We ran r2SCAN on Tb4MgAs4Te (I-4) and found that its compression modulus is 74 GPa.
We ran r2SCAN on Sc2GaN3 (Cmc21) and found that its compression modulus is 161 GPa.
When Zr3B4N (P-6m2) is calculated with r2SCAN, the compression modulus is 247 GPa.
When Ag3SbS4 (Pmn21) is calculated with r2SCAN, the compression modulus is 51 GPa.
When Ag3In8Ga (I4/mmm) is calculated with r2SCAN, the compression modulus is 53 GPa.
When Hf2Nb9Tc (Pmma) is calculated with r2SCAN, the compression modulus is 167 GPa.
We ran r2SCAN+U on Tl2Ni2O7 (Imma) and found that its compression modulus is 200 GPa.
When Th4CSe3 (R-3m) is calculated with r2SCAN, the compression modulus is 108 GPa.
When Al3Si (Pm-3m) is calculated with PBEsol, the compression modulus is 83 GPa.
We ran r2SCAN+rVV10 on MgRhBi (Ima2) and found that its compression modulus is 93 GPa.
When Co7O8 (P1) is calculated with r2SCAN+U, the compression modulus is 103 GPa.
When Cs2Te3 (Cmc21) is calculated with r2SCAN+rVV10, the compression modulus is 14 GPa.
We ran r2SCAN on KNaNbOF5 (Pna21) and found that its compression modulus is 30 GPa.
We ran r2SCAN on RbAuAl2Te4 (P1) and found that its compression modulus is 10 GPa.
When ZrSnTe3 (Fddd) is calculated with r2SCAN, the compression modulus is 25 GPa.
We ran PBEsol on ScCoB2 (Cmcm) and found that its compression modulus is 219 GPa.